crystal & system & method & remark & ΔE$_{max}$ of the proposed path vs. adsorbed reactant [eV] \\
\hline
*MoOCl$_{4}$ → *MoCl$_{4}$ + *O on Mo(110) predosed with hydrogen to 10.7 atoms nm⁻² & simulation cell of 1.12 nm² in the surface plane & optB88-vdW//rev-vdW-DF2 & the same calculation in rev-vdW-DF2 missed its lab check on clean surfaces' barriers; an adsorbed state may be short-lived; it may split as it lands; the layer rearranges into a higher form than its reference, and a lower one may exist; no saddle, as the path falls straight to the products & 0.18 \\